DFT results

Task: estimate the r2SCAN meta-GGA result for an O atom (bonded to 2 In and 1 Zn; 3.08 Å from the defect) at an O vacancy holding one H (charge +1; as H on metal; the missing O was bonded to 3 In and 1 Ga; nearest metals Ga at 1.9 Å, In at 2.2 Å, In at 2.4 Å, In at 2.6 Å and Zn at 3.3 Å) in amorphous InGaZnO4 of low density (5.53 g/cm³) (remark: such values missed their lab check; a learned potential made the glass; includes a lasting rearrangement of the glass).
Answer: quadrupole coupling C_Q of ¹⁷O 4.30 MHz and field-gradient asymmetry η 0.39